When the complex formed by the O vacancy and Hf substituting for Ga in beta-gallium sesquioxide (on the Ga site with 6 O neighbours at a mean 2.00 Å and the O site with 3 Ga neighbours at a mean 1.87 Å, net spin 1 μB at charge +2 and 0 μB at charge +1, in a metastable form at charge +2) is calculated with DFT-HSE06 (remark: one charge is never the lowest (negative U); the pair isn't bound at some charges; the host also self-traps holes; such energies were too low in their lab check), the vertical emission energy if radiative (hole capture at charge +1) is 0.23 eV and the vertical photoionization energy (hole release from charge +2) is 2.98 eV.